compound & symmetry & system & method & remark & vertical luminescence energy for valence-band hole capture, initial defect charge -2 [eV] & vertical photoionisation energy for hole release from charge state -1 [eV] \\
\hline
monoclinic HfO2 & P21/c & Sn on Hf's site next to Ta on Hf's site, net spin 0 μB at charge -1 and 1 μB at charge -2, in a metastable form at charge -1 & DD-r²SCAN & the host also self-traps holes; such values missed their lab check & 4.41 & 6.25 \\